Within PBEsol ΔSCF on r2SCAN+rVV10 geometries, a surface Pt atom (bonded to 9 Pt, and to N of the adsorbate; 0.2 Å above the adsorbate-free surface's top heavy atom; one of 2 alike) beside the adsorbed product of the step Ti(NMe2)4 → Ti(NMe2)3* + NMe2* on clean (111) surface of platinum (surface concentration Γ = 0.94 nm⁻²) (remark: its lab check passed, but had no case like this; the program warned about the relaxation's electronic state; the product may have lower forms) is found to have an E$_{B}$(Pt 4f7/2) (E$_{F}$ = 0, calibrated to one experimental line) of 71.17 eV and a XPS chemical shift of Pt 4f7/2 from the substrate component of 0.10 eV.